Calculated properties

| formula | space group | functional | result |
|---|---|---|---|
| AuAlSe2 | Ibam | DFT-r2SCAN | net moment 0.0 μB per atom |
| dititanium oxide | Pnnm | a learned potential, harmonic, on a structure that the potential relaxed and DFT didn't | lowest optical phonon at Γ (negative if imaginary) by a learned potential 203 cm⁻¹; highest phonon at Γ without the LO shift by a learned potential 532 cm⁻¹; lowest phonon among the waves that double the cell (negative if imaginary) by a learned potential 148 cm⁻¹; most imaginary phonon (negative, or 0 if there is none) by a learned potential 0 cm⁻¹; top of the phonon spectrum by a learned potential 532 cm⁻¹; mean phonon frequency by a learned potential 331 cm⁻¹ |